MeSH adsorbed on amorphous SiO2 with 2.1 OSiMe3 and 2.1 OH per nm², molecular adsorption, coverage 0.69 nm⁻² by rev-vdW-DF2//r²SCAN+rVV10 (remark: not checked against measurements; distant slab atoms move, so it may depend on the cell's size; one small patch, and a learned potential made the glass; the surface is metastable, as it has a lower form) => adsorption energy (negative if bound) -0.46 eV